DFT results

1. N in place of Si at the interface of C54-TiSi2(010) on Si(001), 1.35×10¹⁴ per cm²: r²SCAN (remark: another sort of site lies lower; a nearly equal site gives another shift; an idealized interface; this method failed its lab check) ΦBn 0.53 eV, hole barrier height 0.25 eV
2. monoclinic NbSb2(10-1) on top of tetragonal SrCu2O2(100): r2SCAN+rVV10 with HSE06 band edges (remark: this method failed a lab check: a barrier's change between two metals on one substrate) n-type SBH 2.15 eV, p-type SBH 0.95 eV
3. Hf5Sn3/Ge(110): r2SCAN with HSE06 band edges (remark: this method failed its lab check) n-type SBH 0.48 eV, p-type SBH 0.17 eV
4. LuSi/3C-SiC(100): r2SCAN with HSE06 band edges (remark: this method failed its lab check) n-type SBH 0.53 eV, p-type SBH 1.69 eV
5. IrSi/In2AsP(001): r2SCAN with HSE06 band edges (remark: this method failed a lab check: a barrier's change between two contacts on one III–V crystal; this method failed a lab check: a barrier's change between two nitrides or other such compounds on Si or Ge) n-type SBH 0.05 eV, p-type SBH 0.70 eV
6. Cu/GaN(0001): r2SCAN with HSE06 band edges (remark: this method failed its lab check) n-type SBH 1.36 eV, p-type SBH 1.79 eV; vs lab value: Cu on GaN: Schottky barrier for electrons = 0.85 eV (XPS)
7. rhombohedral Ti2O3(01-12) on top of cubic GaP(110): r2SCAN+rVV10 with HSE06 band edges (remark: this method failed a lab check: a barrier's change between two metals on one substrate) n-type SBH 1.39 eV, p-type SBH 0.82 eV
8. TaN/Ga2AsP(001): r2SCAN with HSE06 band edges (remark: this method failed a lab check: a barrier's change between two contacts on one III–V crystal; this method failed a lab check: a barrier's change between two nitrides or other such compounds on Si or Ge) n-type SBH 1.52 eV, p-type SBH 0.29 eV
9. LaRh2/diamond(111): r2SCAN with HSE06 band edges (remark: this method failed its lab check) n-type SBH 3.98 eV, p-type SBH 1.31 eV
10. a-Mg0.8Ga0.2O1.1/Si insulator-semiconductor interface: r2SCAN with hybrid band edges (remark: a learned potential made the glass; this method failed its lab check) conduction band offset (Mg0.8Ga0.2O1.1 relative to Si) 0.791 eV, valence band offset (hole barrier) 3.429 eV
11. ZrH/β-Ga2O3(001): r2SCAN with HSE06 band edges (remark: this method failed its lab check) n-type SBH -0.16 eV, p-type SBH 4.34 eV
12. Zn(0001)/Al2O3(0001) (corundum structure) interface: r2SCAN+rVV10 with HSE06 band edges n-type SBH 5.14 eV
13. TiSi/Si(111), with interfacial Ca: r2SCAN with HSE06 band edges (remark: this method failed its lab check) n-type SBH 0.46 eV, p-type SBH 0.66 eV
14. amorphous Zr0.8Nb0.2O2.1 on GaN: r2SCAN with hybrid band edges (remark: a learned potential made the glass; this method failed a lab check: barrier for electrons) conduction band offset (Zr0.8Nb0.2O2.1 relative to GaN) 1.119 eV
15. Zn(0001)/HfSiO4(101) (zircon type) interface: r2SCAN+rVV10 with HSE06 band edges n-type SBH 3.09 eV
16. Li/Ge(111): r2SCAN with HSE06 band edges n-type SBH 0.46 eV, p-type SBH 0.20 eV
17. ScCo/Si(111): r2SCAN with HSE06 band edges (remark: this method failed its lab check) n-type SBH 0.21 eV, p-type SBH 0.91 eV
18. ZrCr2/GaN(10-10): r2SCAN with HSE06 band edges (remark: this method failed its lab check) n-type SBH 0.79 eV, p-type SBH 2.36 eV
19. P6422 TaSi2(10-10) on Pnma LaInO3(100): r2SCAN+rVV10 with HSE06 band edges (remark: this method failed a lab check: a barrier's change between two metals on one substrate) n-type SBH 0.86 eV, p-type SBH 3.49 eV
20. B2 TbMg(100) on top of rhombohedral AgInO2(01-12): r2SCAN+rVV10 with HSE06 band edges (remark: this method failed a lab check: a barrier's change between two metals on one substrate; 4f levels left out) n-type SBH -0.29 eV, p-type SBH 1.91 eV
21. ZrNi2Ga/3C-SiC(110): r2SCAN with HSE06 band edges (remark: this method failed its lab check) n-type SBH 0.47 eV, p-type SBH 1.75 eV
22. Ho/GaN(000-1): r2SCAN with HSE06 band edges (remark: this method failed its lab check; 4f levels left out) n-type SBH 0.16 eV, p-type SBH 2.99 eV
23. La2Sn5 on Ge(110): r2SCAN with HSE06 band edges (remark: this method failed its lab check) n-type SBH 0.66 eV, p-type SBH -0.01 eV
24. Lu5Si3/Si(100), with interfacial Sb: r2SCAN with HSE06 band edges (remark: this method failed its lab check) n-type SBH 0.21 eV, p-type SBH 0.91 eV
25. ScH2/Ge(111): r2SCAN with HSE06 band edges (remark: this method failed its lab check) n-type SBH 0.46 eV, p-type SBH 0.19 eV
26. WC-type MoP(10-11) on top of cubic Mg3NF3(100): r2SCAN+rVV10 with HSE06 band edges (remark: this method failed a lab check: a barrier's change between two metals on one substrate) n-type SBH 2.34 eV, p-type SBH 3.14 eV
27. CsCl-type LiTl(110) on top of trigonal Hf2N2S(01-11): r2SCAN+rVV10 with HSE06 band edges (remark: this method failed a lab check: a barrier's change between two metals on one substrate) n-type SBH 0.37 eV, p-type SBH 1.38 eV
28. Au5Sn on GaN(10-10): r2SCAN with HSE06 band edges (remark: this method failed its lab check) n-type SBH 1.05 eV, p-type SBH 2.11 eV
29. 1L-MoTe2/TiC(100): r2SCAN+rVV10 with HSE06 band edges (remark: this method failed a lab check: a barrier's change between two contacts, against spectra) n-type SBH 0.578 eV, p-type SBH 0.798 eV
30. PdSn4/6H-SiC(000-1): r2SCAN with HSE06 band edges (remark: this method failed its lab check) n-type SBH 2.21 eV, p-type SBH 0.70 eV
31. GdSi/Si(100), with interfacial Sb: r2SCAN with HSE06 band edges (remark: this method failed its lab check; 4f levels left out) n-type SBH 0.34 eV, p-type SBH 0.78 eV
32. amorphous Ta0.8Ca0.2O2.2 on GaN: r2SCAN with hybrid band edges (remark: a learned potential made the glass; this method failed a lab check: barrier for electrons) conduction band offset (Ta0.8Ca0.2O2.2 relative to GaN) 1.271 eV